Simulation summary

Ba₂NiPdSb₂ (barium nickel palladium antimonide) in No. 187 | r2SCAN+rVV10 | bulk modulus B0: 58 GPa
Ca-Rh-Ag compound Ca₅Rh₂Ag in No. 140 | r²SCAN | bulk modulus B0: 36 GPa